Computed values

hydroxylated (101) surface of α-cristobalite SiO2, 4.9 OH nm⁻², all single silanols, reaction O-Si(nPr)Cl2* + H2O + H2O → O-Si(nPr)Cl(OH)* + HCl + H2O (co-reactant's ligand exchange; following O-H* + Si(nPr)Cl3 → O-Si(nPr)Cl2* + HCl; the grafted Si is bonded to one O of the surface), 1.63 nm² cell by RPBE//r2SCAN+rVV10 (remark: r2SCAN+rVV10 missed its lab check on barriers; a higher saddle may lie on the way; a lower path may exist) => activation barrier (largest rise from a minimum to a saddle) 1.01 eV, reverse barrier (largest rise from a minimum to a saddle) 1.06 eV